## HfTeSe4 [P2/m], sheet, 1 layer
vdW-DF2 results
E_vac − E_VBM: 5.9 eV

## Mg₂TiAu₃ intermetallic [P4/mmm], (101) facet, film thickness 12.0 Å
DFT (PBEsol) results
total magnetic moment per atom: 0.2 μB/atom